## Hf3Ge3N8 (R-3m, rhombohedral), -1.5% biaxial strain in the (11-20) plane
DFT (r2SCAN) results
remark: without LO-TO splitting
highest phonon wavenumber at q = 0 (without LO–TO splitting): 881 cm-1

## BaSr2CaO4 (Cmmm), -2.4% biaxial strain in the (001) plane
DFT (r2SCAN) results
remark: without LO-TO splitting
highest phonon wavenumber at q = 0 (without LO–TO splitting): 450 cm-1